Computed values

Task: estimate the r²SCAN+rVV10 result for a Cl atom (bonded to Ti, and to Ir of the surface; one of 3 alike) of intact adsorbed TiCl4 on bare Ir(111) (coverage 0.98 per nm²).
Answer: length of the Cl–Ti bond 2.43 Å, distance from adsorbate Cl to the bonded surface Ir atom 2.41 Å and vertical distance above the highest heavy atom of the adsorbate-free surface 2.5 Å